{"compound": "SmFe4Co", "space_group": "P-6m2", "system": "(20-21) surface", "method": "DFT-r2SCAN", "E_surf [J/m²]": 2.03}
{"compound": "rhombohedral Ba2NiRh", "space_group": "R3m", "system": "(0001) face", "method": "r2SCAN+rVV10", "E_surf [J/m²]": 0.29}
{"compound": "orthorhombic nickel selenate (NiSeO4)", "space_group": "Cmcm", "system": "(112) face", "method": "r2SCAN+U+rVV10", "E_surf [J/m²]": 0.79}
{"compound": "hexagonal Hf2GaN", "space_group": "P6_3/mmc", "system": "(20-21) face", "method": "DFT-r2SCAN", "E_surf [J/m²]": 1.82}
{"compound": "NbSiSb", "space_group": "P4/nmm", "system": "(001) surface", "method": "DFT-r2SCAN", "E_surf [J/m²]": 0.88}
{"compound": "tetragonal Ta5Nb2", "space_group": "I4/mmm", "system": "(110) face", "method": "DFT-r2SCAN", "E_surf [J/m²]": 2.47}
{"compound": "hexagonal MgCo6Ge6", "space_group": "P6/mmm", "system": "(11-22) face, spin-unpolarized", "method": "DFT-r2SCAN", "E_surf [J/m²]": 1.60}
{"compound": "triclinic Hf14ZrWO32", "space_group": "P1", "system": "(01-2) face", "method": "DFT-r2SCAN", "E_surf [J/m²]": 1.54}
{"compound": "orthorhombic scandium(III) telluride (Sc2Te3)", "space_group": "Fddd", "system": "(103) face", "method": "r2SCAN+rVV10", "E_surf [J/m²]": 0.51}
{"compound": "orthorhombic Sc6TcPd5", "space_group": "Cmmm", "system": "(010) face", "method": "DFT-r2SCAN", "E_surf [J/m²]": 1.27}
{"compound": "monoclinic ordered CuGaTe1.5Se0.5", "space_group": "C2", "system": "(11-1) face", "method": "DFT-r2SCAN", "E_surf [J/m²]": 0.37}
{"compound": "Ca3SiO5", "space_group": "P63mc", "system": "(21-32) surface", "method": "DFT-r2SCAN", "remark": "perhaps lowered by a distortion", "E_surf [J/m²]": 1.38}
{"compound": "Cd3O2S", "space_group": "Cmc21", "system": "(010) surface", "method": "DFT-r2SCAN", "E_surf [J/m²]": 0.69}
{"compound": "TiTe3", "space_group": "P21/m", "system": "(10-2) surface", "method": "r2SCAN+D4", "E_surf [J/m²]": 0.21}
{"compound": "Ni3Si2", "space_group": "Cmcm", "system": "(111) surface, no spin", "method": "DFT-r2SCAN", "E_surf [J/m²]": 1.99}
{"compound": "monoclinic Ca2MoO5", "space_group": "C2", "system": "(111) face", "method": "DFT-r2SCAN", "E_surf [J/m²]": 0.77}